Q: What does rev-vdW-DF2//r2SCAN+rVV10 give for the reaction Rh* + 2 HCl(g) + PMe3(g) → RhCl2(PMe3)(g) + H2(g) at the added Rh atom (originally bonded to 3 Rh) on Rh(111) with an adatom (1.55 nm² cell) (remark: not checked against measurements; its electronic state is in doubt; r2SCAN+rVV10's magnetism here may be an artefact)?
A: The overall reaction energy per atom removed is -1.38 eV.